Calculated properties

the francium cerium silver telluride Fr2CeAg2Te4 in #12 was studied in r2SCAN+rVV10 shifted to the HSE06 gap, where its calculated E_onset − Eg equals 0.36 eV, its threshold energy for direct absorption of 10 per micrometer equals 1.64 eV, its direct absorption coefficient at 589 nm equals 23 per μm and its theoretical maximum power conversion efficiency of a 0.5 μm thick solar cell from direct absorption equals 16.8 %.
Within r²SCAN, the lanthanum nickel silicide La3Ni3Si7 in #38 is found to have an average volume per atom of 17.6 Å³/atom.
the yttrium gallium oxide YGaO3 in #15 was studied in r²SCAN, where its mean Bader atomic volume of yttrium equals 12.5 Å3, its mean Bader atomic volume of gallium equals 9.0 Å3 and its mean Bader atomic volume of oxygen equals 15.0 Å3.
Within r²SCAN, V4GeC2As in #187 is found to have a Drude plasma energy ħΩ_p of 3.90 eV, an rms band velocity at the Fermi level of 3.06 ×10⁵ m/s, a resistivity–mean free path product (ρλ) of 11.9 ×10⁻¹⁶ Ω m², a plasma frequency along the direction where it is lowest of 3.52 eV, a maximum Drude plasma frequency of 4.07 eV and a ρ × λ (best axis) of 10.8 ×10⁻¹⁶ Ω m².